First-principles data

HSE run on La6WO12 (R-3) finished: N_v*K* (electrons, HSE06) = 0.9, effective mass m* of electrons along the axis of smallest mass from the HSE06 hybrid functional = 15.65 m₀, largest principal electron effective mass (HSE06) = 19.28 m₀, HSE06 minimum direct CB1–CB2 splitting near the CBM = 0.07 eV, assured electron complexity factor (HSE06) = 0.9, assured conduction-band density of states effective mass at the HSE06 level = 11.94 m₀